First-principles data

- ZnInGaO4 (No. 160), substitutional iron on the gallium site, ordered host lattice, charge-neutral defect with 5 unpaired electron spins, N_defect = 1 x 10^20 cm^-3: PBEsol (partly with r²SCAN force constants) + T-matrix and Boltzmann transport (remark: the same calculation in r2SCAN missed its lab check; leaves out scattering by the defect's spin or reorientation; the real, disordered material conducts heat much less well) phonon thermal conductivity normal to the c-axis at 300 K 25.3 W/(m·K), κL ∥ c at 300 K 18.5 W/(m·K)
- beta-Si3N4, substitutional germanium on the nitrogen site, 3-fold Si-coordinated N site, mean distance 1.74 Å, total magnetic moment 1 μB for q = 0 and 0 μB for q = -1, metastable configuration for q = 0: r²SCAN + one-dimensional multiphonon theory with HSE06 coupling (remark: one charge is never the lowest (negative U); it has rearranged away from the named sites; one vibration describes it poorly; depends on where the coupling is taken; such values missed their lab check badly, and real capture can be far faster) electron trapping cross-section at 300 K, direct multiphonon mechanism, trap charge 0 before capture 2.6e-23 cm²
- normal-density amorphous SiO2 generated by bond switching, reaction Si-O + HF → Si-F + H-O of one molecule with one Si-O bond, for one representative 1.62 Å Si–O bond, attacked Si coordinated by 4 O, leaving O by 2 Si, Si–O–Si angle 157°: r²SCAN on r²SCAN+rVV10 geometries (remark: not checked against measurements; the glass is a bond-switching model) initial-state energy (molecule next to the bond) referenced to the free gas and the bare glass -0.21 eV
- clean W(110), Cl atom (bonded to H, and to W of the surface) of intact adsorbed HCl, at a coverage of 0.88/nm²: r²SCAN ΔSCF on r²SCAN+rVV10 geometries (remark: its lab check passed, but had no case like this; at best metastable, as a reacted form is lower) chlorine 2p3/2 electron binding energy below the Fermi level after calibration against a single experimental peak 200.75 eV